1. α-cristobalite SiO2(101) with 4.9 Q³ silanols/nm², O atom (in C2H7O3Si; bonded to O and Si) of the adsorbed product of the step O-SiHMe2* + O3 → O-SiMe2(OOOH)* (earlier: SiH2Me2 binds at O-H and loses H as H2), surface concentration Γ = 0.61 nm⁻²: r²SCAN ΔSCF on r²SCAN+rVV10 geometries (remark: its lab check passed, but had no case like this; the product may have lower forms) core-level O 1s binding energy (from the vacuum level of the adsorbate-free surface, calibrated to one measured line) 538.45 eV, core-level O 1s binding-energy shift (relative to the substrate's own line) 0.48 eV, initial-state part of the O 1s shift (relative to the substrate's own line) 0.83 eV, final-state (screening) part of the O 1s shift (relative to the substrate's own line) -0.35 eV
2. hydroxylated wz-ZnO(0001) (5.6 μ-OH nm⁻²), O atom (in C9H21O3Ti; bonded to C and Ti; one of 2 alike) of the adsorbed product of the step O-H* + Ti(OiPr)4 → O-Ti(OiPr)3* + iPrOH, surface concentration Γ = 0.92 nm⁻²: r²SCAN ΔSCF on r²SCAN+rVV10 geometries (remark: its lab check passed, but had no case like this; the slab has an unscreened polarization field; the slab's own field lowers the top's lines by roughly 0.2 eV against the substrate's; the product may have lower forms) core-level O 1s binding energy (from the vacuum level of the adsorbate-free surface, calibrated to one measured line) 533.32 eV, core-level O 1s binding-energy shift (relative to the substrate's own line) 0.04 eV, initial-state part of the O 1s shift (relative to the substrate's own line) -0.79 eV
3. hydroxylated (-111) face of monoclinic-phase HfO2 bearing 2.3 terminal and 2.3 bridging OH groups per square nanometer, O atom (in Br2HHfO; bonded to H and Hf, and to Hf of the surface) of the adsorbed product of the step O-HfBr3* + H2O → O-HfBr2(OH)* + HBr (earlier: HfBr4 binds at O-H and loses Br as HBr), surface concentration Γ = 0.76 nm⁻²: r²SCAN ΔSCF on r²SCAN+rVV10 geometries (remark: its lab check passed, but had no case like this; the product may have lower forms) core-level O 1s binding energy (from the vacuum level of the adsorbate-free surface, calibrated to one measured line) 536.76 eV, core-level O 1s binding-energy shift (relative to the substrate's own line) 1.55 eV, initial-state part of the O 1s shift (relative to the substrate's own line) 0.55 eV, final-state (screening) part of the O 1s shift (relative to the substrate's own line) 1.00 eV